DFT results

revTPSS predicts that KAlSe₂ [I4/mcm, #140] (-1.2% biaxial strain in the (001) plane) has a calculated smallest direct gap of 3.232 eV.
r²SCAN+D3(BJ) gives C3H6N6O5 [P21/c] (at 6 GPa) a calculated smallest direct gap of 2.004 eV.
PBEsol predicts that NaBeSb [P4/nmm, #129] has a calculated smallest direct gap of 0.579 eV.
DD-RSH-CAM predicts that Ni₃ZnO₇ [R-3, #148] (+2% biaxial strain in the (0001) plane) has a calculated smallest direct gap of 2.862 eV.